Calculated properties

rev-vdW-DF2 run on Si(001)(2×1)-H, band of the scissor of SiH2 bonded to two Si (2 modes per cell) at the reacting site before the step H* + H* → H2(g) (with both atoms from the first of two neighbouring top atoms that aren't dimerised (SiH-H and SiH-H); each site atom also has an outer H), cell covering 2.4 square nanometres finished: harmonic wavenumber (intensity-weighted mean) = 881 cm-1
HSE06 at r2SCAN's lattice run on alpha-quartz silicon(IV) oxide, (Ge_Si + C_Si) complex, charge 0, C1 symmetry, local vibrational mode: the 3rd highest of 5, in a phonon gap (remark: its lab check passed, but had no case like this) finished: harmonic wavenumber = 1011 cm-1
GGA-PBEsol run on β-Si3N4(0001) with NH2 and NH coverages of 6.0 and 6.0 nm⁻², band of the symmetric N-H stretch of weakly hydrogen-bonded NH2 bonded to Si (one mode per cell) at the reacting site after the step N-H* + SiH3(NiPr2) → N-SiH3* + HNiPr2, cell covering 1.5 square nanometres (remark: such values missed their lab check in r2SCAN+rVV10; the product may have lower forms) finished: harmonic wavenumber = 3370 cm-1